Calculated properties

According to r2SCAN, Cu3Au2Si [Cm] has a bandwidth of hyperbolic dispersion of 0.00 eV and an interband ε2 averaged over 800–2500 nm of 39. At the r2SCAN level, YAu4ZnAl2 [R-3m, rhombohedral] shows a bandwidth of hyperbolic dispersion of 0.00 eV and an interband ε2 averaged over 800–2500 nm of 48.